First-principles data

Task: estimate the PW6B95-D3(BJ)//ωB97X-D3(BJ) result for the abstraction BCl<sub>3</sub>(g) + CH<sub>3</sub>(g) → BCl<sub>2</sub>(g) + CH<sub>3</sub>Cl(g).
Answer: ΔH<sub>r</sub>(T = 298 K) 139.2 kJ mol⁻¹

Task: estimate the r2SCAN-D4//PBE0-D3(BJ) result for the gas-phase reaction WOI4 → WOI3 + I (remark: not checked against measurements).
Answer: ΔH<sub>r</sub>(T = 298 K) 129.7 kJ mol⁻¹

Q: What does PW6B95-D3(BJ)//ωB97X-D3(BJ) give for the gas-phase ligand exchange WH2Cp2 + AlCl3 → WH2CpCl + AlCpCl2 (remark: not checked against measurements)?
A: The ΔH<sub>r</sub>(T = 298 K) is 165.5 kJ mol⁻¹.

Task: estimate the rev-vdW-DF2//PBE0-D3(BJ) result for the gas-phase reaction cyclo[C(CH2CH3)(SiH3)CHCHCHCH] → cyclo[CH(CH2CH3)CHCHCHCH] + SiH2 (remark: not checked against measurements).
Answer: ΔH<sub>r</sub>(T = 298 K) 242.7 kJ mol⁻¹

Q: What does PBE0-D3(BJ) give for the gas-phase reaction Ir(MeCp)(CO)2 + H2 → IrH(CO)2 + MeCpH (remark: not checked against measurements)?
A: The 298 K reaction enthalpy is 204.1 kJ mol⁻¹ and the ΔS<sub>rxn</sub> at 298 K and 1 bar is 71 J/(mol K).

Task: estimate the PBE0-D3(BJ)//ωB97X-D3(BJ) result for the gas-phase proton-transfer reaction Ga(CH<sub>3</sub>)<sub>3</sub> + CH<sub>3</sub>OH → Ga(CH<sub>3</sub>O)(CH<sub>3</sub>)<sub>2</sub> + CH<sub>4</sub>.
Answer: ΔH<sub>r</sub>(T = 298 K) -84.5 kJ mol⁻¹

Task: estimate the CCSD(T)//PBE0-D3(BJ) result for the gas-phase reaction Co(MeCp)(C2H4)2 + NH3 → Co(NH2)(C2H4)2 + MeCpH (remark: not checked against measurements; a large T1 diagnostic).
Answer: 298 K reaction enthalpy 200.1 kJ mol⁻¹

Task: estimate the CCSD(T)//ωB97X-D3(BJ) result for the gas-phase oxidative addition PtCl2(CO) + HCl → PtHCl3(CO) (remark: the same calculation in ωB97M-V missed its lab check on transition metals' reaction enthalpies).
Answer: ΔH<sub>r</sub>(T = 298 K) -1.2 kJ mol⁻¹

Task: estimate the ωB97M-V//ωB97X-D3(BJ) result for the gas-phase reaction Si(CH3)3(N(CH3)2) + Si(NH2)4 → Si(CH3)3(NHSi(NH2)3) + HN(CH3)2 (second reactant: a molecular model of an amino group; surface modeled: silicon nitride) (remark: not checked against measurements).
Answer: ΔH<sub>r</sub>(T = 298 K) -13.8 kJ mol⁻¹, molar Gibbs energy change on reaction at 100 °C and a pressure of 1 bar -15.1 kJ mol⁻¹, molar Gibbs energy change on reaction at 200 °C and a pressure of 1 bar -15.0 kJ mol⁻¹, molar Gibbs energy change on reaction at 300 °C and a pressure of 1 bar -14.7 kJ mol⁻¹ and molar Gibbs energy change on reaction at 400 °C and a pressure of 1 bar -14.4 kJ mol⁻¹

Q: What does PW6B95-D3(BJ)//ωB97X-D3(BJ) give for the gas-phase silylation YCl3 + Si2H6 → Y(SiH3)Cl2 + SiH3Cl (remark: not checked against measurements)?
A: The ΔH<sub>r</sub>(T = 298 K) is 140.2 kJ mol⁻¹.

Q: What does ωB97M(2)//PBE0-D3(BJ) give for the gas-phase reaction Al(CH3CH(CH3)O)(C2H5)2 → Al(C2H5)2 + CH3CH(CH3)O (remark: not checked against measurements)?
A: The ΔH<sub>r</sub>(T = 298 K) is 495.9 kJ mol⁻¹.

Task: estimate the ωB97M-V//ωB97X-D3(BJ) result for the gas-phase reaction MoO2Br2 + cyclo[NHSiH2NHSiH2] → MoO2(NHSiH2NHSiH2Br)Br (second reactant: a molecular model of a silazane ring of two Si; surface modeled: silicon nitride) (remark: not checked against measurements; the new group bends back onto the metal, which a surface may not allow; a structure keeps a stray imaginary mode).
Answer: ΔH<sub>r</sub>(T = 298 K) -102.0 kJ mol⁻¹, molar Gibbs energy change on reaction at 100 °C and a pressure of 1 bar -38.7 kJ mol⁻¹, molar Gibbs energy change on reaction at 200 °C and a pressure of 1 bar -20.7 kJ mol⁻¹, molar Gibbs energy change on reaction at 300 °C and a pressure of 1 bar -2.7 kJ mol⁻¹ and molar Gibbs energy change on reaction at 400 °C and a pressure of 1 bar 15.3 kJ mol⁻¹

Q: What does r2SCAN-D4//PBE0-D3(BJ) give for the gas-phase reaction Mg(OEt)2 + NH3 → Mg(NH2)(OEt) + EtOH (remark: not checked against measurements)?
A: The 298 K reaction enthalpy is 61.6 kJ mol⁻¹.

Task: estimate the CCSD(T)//ωB97X-D3(BJ) result for the gas-phase formation of MoOClF<sub>3</sub> and SiH<sub>2</sub>ClF from MoOF<sub>4</sub> and SiH<sub>2</sub>Cl<sub>2</sub> via ligand exchange (remark: not checked against measurements).
Answer: ΔH<sub>r</sub>(T = 298 K) -32.5 kJ mol⁻¹

Task: estimate the rev-vdW-DF2//PBE0-D3(BJ) result for the gas-phase reaction Ta((CH3)3CN)(N(CH3)2)3 → Ta(CH3C(CH3)N)(N(CH3)2)3 + CH3 (remark: not checked against measurements).
Answer: ΔH<sub>r</sub>(T = 298 K) 285.5 kJ mol⁻¹

Q: What does rev-vdW-DF2//PBE0-D3(BJ) give for the gas-phase reaction CH3CH(CH3)NHCCH → CH3CHNHCCH + CH3 (remark: not checked against measurements)?
A: The ΔH<sub>r</sub>(T = 298 K) is 333.3 kJ mol⁻¹.